compound	symmetry	functional	result
CsAgGa2Cl8	P-3	r2SCAN+rVV10	EFG V_zz (Cs) 1.32 ×10²¹ V/m²; Cs quadrupolar asymmetry parameter η_Q 0.00; absolute value of eQV_zz/h at the cesium nucleus 0.109 MHz; Cs NQR frequency ν_NQR (highest line) 0.023 MHz; EFG V_zz (Ag) -0.73 ×10²¹ V/m²; Ag quadrupolar asymmetry parameter η_Q 0.00
BaF₆Ru	#2	r²SCAN	average volume per atom 14.2 Å^3/atom
AsAuCa₂	#225	r²SCAN	density-of-states mass of conduction electrons 1.6 m_e; effective density of states for electrons at T = 300 K 4.8e+19 cm⁻³; energy of the next conduction band above the lowest one 0.15 eV; m_h 0.12 m_e; valence-band density-of-states effective mass 0.44 m_e; N_V (300 K) 7.3e+18 cm⁻³
PtU	#63	r²SCAN	bulk modulus 116 GPa
BrIMoO₂	#9	r2SCAN+rVV10	valence-band density-of-states effective mass 3.3 m_e; N_V (300 K) 1.5e+20 cm⁻³; E(VB) − E(VB−1) 0.20 eV
HfO₄Sr₂	#142	r2SCAN with spin–orbit coupling	energy separation of the spin-split valence bands 0.00 meV; valence-band spin-splitting constant 0.00 eV Å; conduction-band spin splitting 0.00 meV; conduction-band spin-splitting coefficient α 0.00 eV Å
Tl2BaRuF8	P2/m	r²SCAN	hole eff. mass (b direction) 4.0 m_e
Cu₅Y₄Zn₃	#6	r²SCAN	enthalpy of formation -0.32 eV atom⁻¹
AlBaBi₂	#129	r2SCAN+rVV10	average interband contribution to Im(ε) in the 800–2500 nm range 12
NbCoIr	P63/mmc	r²SCAN	absolute value of eQV_zz/h at the cobalt nucleus 63.6 MHz; Co NQR frequency ν_NQR (highest line) 13.6 MHz
Cu₃Ga₂La	#194	r²SCAN	imaginary part of the dielectric constant due to interband transitions at 3 eV 10; imaginary part of the dielectric constant due to interband transitions at 5 eV 8.1
Ca₂PPd₂Pt₆	#38	r²SCAN	average volume per atom 18.0 Å^3/atom